Simulation summary

Al2SbAs in P-4m2, Ge on Sb's site, an ordered alloy; DD-RSH-CAM (remark: not converged with the cell's size; this method missed its lab check on levels); emission width at 300 K (electron capture at charge 0) 0.29 eV
cubic La2O3 in Ia-3, Ag_La defect, on the 24d site with 6 O neighbours at a mean 2.45 Å; DD-RSH-CAM (remark: a charge may not be stable); emission width at 300 K (electron capture at charge -1) 0.78 eV
Mg3CdTe4 in P-43m, Ta_i defect, an ordered alloy; HSE06 hybrid DFT (remark: a lower state may be missing; this method missed its lab check on levels); emission width at 300 K (hole capture at charge +1) 0.35 eV